Compound	Space group	Method	Calculated smallest direct gap [eV]
MgB2C2	Pnnm, #58	PBEsol	1.694
CaGa2SiN4	I-42m, #121	HSE06	3.449